Calculations on Ba2CoTeO6 in Fm-3m with r2SCAN+U yield an energy above the convex hull of 0.0 meV atom⁻¹, a density ρ of 6.82 g cm⁻³ and a ΔH_f (incl. SOC) of -2.215 eV/atom.
Calculations on Er2SrS4 in #62 with DFT (r2SCAN) (remark: without LO-TO splitting) yield a top zone-centre optical mode of 350 1/cm.
With r2SCAN + SOC, we obtain for mobile electrons in AlCuOSe in #129 (remark: The undoped crystal's own electrons and holes change the coefficient by 10 μV/K or more up to 10²¹ per cm³ at 300 K, up to 10²¹ at 600 K and up to 10²¹ at 900 K, and the second set's often at heavier doping and lower temperature too. Those values, of which some even have their sign reversed, hang on the overlap, and on giving electrons and holes the same relaxation time. r2SCAN can close a real gap. HSE06 gives these bands no gap) a Seebeck coefficient α for a doping density of 1e+18/cm³ at 600 K of 49 uV/K, a Seebeck coefficient α for a doping density of 1e+19/cm³ at 600 K of 49 uV/K, a Seebeck coefficient α for a doping density of 1e+20/cm³ at 600 K of 48 uV/K and a Seebeck coefficient α for a doping density of 1e+21/cm³ at 600 K of 16 uV/K.
With r2SCAN+U, we obtain for monoclinic cerium niobate (absolute temperature 300 K) a lattice thermal conductivity along the a axis of 3.1 W/mK, a κ_L along b of 2.5 W/mK and a κ_L,c of 3.4 W/mK.
Calculations on MnTe2S6 in #12 (absolute temperature 600 K) with r2SCAN+rVV10 yield a 50% quantile of the κ_L-weighted phonon frequency distribution for a 100 nm grain size of 56 1/cm and a 90% quantile of the κ_L-weighted phonon frequency distribution for a 100 nm grain size of 133 1/cm.
Calculations on Ti5Si4 in #62 (absolute temperature 300 K) with DFT (r2SCAN) yield a frequency at 50% cumulative lattice thermal conductivity of 92 1/cm and a frequency at 90% cumulative lattice thermal conductivity of 192 1/cm.
Calculations on MgPdF6 in R-3 (at 300 K) with DFT (r2SCAN) yield a 50% quantile of the κ_L-weighted phonon frequency distribution for a 100 nm grain size of 77 1/cm and a 90% quantile of the κ_L-weighted phonon frequency distribution for a 100 nm grain size of 220 1/cm.
With DFT (r2SCAN), we obtain for Al8Cu4Y in #139 a maximum phonon energy of 48 meV.
With DFT (r2SCAN), we obtain for ruthenium (Ru) in #194 a resistivity ρ_a at T = 300 K of 14 μΩ cm and a resistivity ρ_c at T = 300 K of 16 μΩ cm. Measurements on Ru (cph, P63/mmc) find a resistivity of 5.73 μΩ cm (single crystal, along c, 293.15 K). Measurements on Ru (hexagonal, P63/mmc) find a resistivity of 7.3 μΩ cm (single crystal, in the basal plane, 298 K).
With hybrid DFT (HSE06), we obtain for tetragonal copper(I) sulfide an ε_∞ of 8.95, an index of refraction of 2.99, a birefringence magnitude of 0.074, a below-gap reflectance of 0.249 and an electronic polarizability α_e of 7.57 Å³ per formula unit.
Calculations on AcHICl in R3m (at 300 K) with r2SCAN+rVV10 yield a frequency at 50% cumulative lattice thermal conductivity of 37 1/cm and a frequency at 90% cumulative lattice thermal conductivity of 80 1/cm.
With DFT (r2SCAN), we obtain for BaSn4P6O24 in #148 a r.m.s. amplitude of thermal vibration of Ba along the c-axis at T = 298 K of 0.062 Å, an rms vibrational amplitude of barium in a direction perpendicular to c at 298 K of 0.137 Å, a r.m.s. amplitude of thermal vibration of Sn along the c-axis at T = 298 K of 0.060 Å, an rms vibrational amplitude of tin in a direction perpendicular to c at 298 K of 0.067 Å, a r.m.s. amplitude of thermal vibration of P along the c-axis at T = 298 K of 0.067 Å and an rms vibrational amplitude of phosphorus in a direction perpendicular to c at 298 K of 0.068 Å.